Calculated properties

Calculations on the reaction SiH3CH3(g) → SiH2CH3* + H* (dissociative adsorption; SiH2CH3 goes to the Si atom and H to the Ge atom) at the two atoms of one dimer (bare Si and bare Ge) on clean Si0.5Ge0.5(001)-2×1, strained to the lattice of Si (−2.0%) (2.36 nm² cell) with r2SCAN+rVV10 (remark: not checked against measurements; one random arrangement of the alloy) yield an E_ads of the unreacted molecule (negative = bound) of -0.50 eV and an E(product) − E(separated reactants) of -1.96 eV.